{"formula": "triclinic BeHPO4·6H2O", "sg": "#1", "xc": "r2SCAN+rVV10", "formation energy [eV per atom]": -1.41}
{"formula": "rhombohedral Be3PtRu3V", "sg": "#166", "xc": "r2SCAN", "mass density [g/cc]": 10.33, "E_coh [eV per atom]": 5.47, "total DOS at the Fermi energy [per eV per atom]": 0.57}
{"formula": "cubic Gd3In", "sg": "#221", "xc": "r2SCAN", "bulk modulus [GPa]": 48}
{"formula": "Fe4TeSe5", "sg": "P1", "xc": "HSE06", "theoretical E_gap [eV]": 1.33}